First-principles data

a collision-limit estimate on r2SCAN-D4//PBE0-D3(BJ) gives the gas-phase reaction [InMe2(SH)]2 → 2 InMe2(SH) (remark: not checked against measurements) a log10 of an upper bound on the high-pressure rate constant in s⁻¹ (200 °C) of 4.7, a log10 of an upper bound on the high-pressure rate constant in s⁻¹ (300 °C) of 7.5 and a log10 of an upper bound on the high-pressure rate constant in s⁻¹ (400 °C) of 9.4.